Computed values

At the ωB97X-D3(BJ) level, the exchange reaction WOCl4(g) + Ga(CH3)3(g) → WO(CH3)Cl3(g) + Ga(CH3)2Cl(g) shows a length of the newly formed W–C bond in the first product of 2.14 angstrom, a Mayer bond index for the W-C bond formed in the first product of 1.02, a Hirshfeld charge q(W) in the first product of 0.69 e, a d(Ga–Cl) of the new bond in the second product of 2.17 angstrom, a Mayer bond order (MBO) of the newly formed Ga–Cl bond in the second product of 1.04 and a Hirshfeld charge of the gallium atom in the second product of 0.53 e.